Computed values

LAK on r²SCAN geometries run on ZnO (P63mc) with Sr on 2.78% of the Zn sites (1.2×10²¹ cm⁻³), periodic array of neutral dopants, at the undoped r2SCAN lattice, no spin-orbit coupling (remark: the same calculation in HSE06 missed its lab check) finished: calculated change in the band gap on doping (between the host-like band edges) = 0.076 eV
DFT (r2SCAN) run on Hf-substituted InGaZnO4 (R3m, 11.1% of the Ga sublattice, 1.4×10²¹ cm⁻³), crystalline, Ga and Zn in distinct layers, ordered neutral dopants, lattice constants fixed at pristine r2SCAN values, SOC neglected (remark: the same calculation in HSE06 missed its lab check) finished: calculated change in the band gap on doping (between the host-like band edges) = 0.094 eV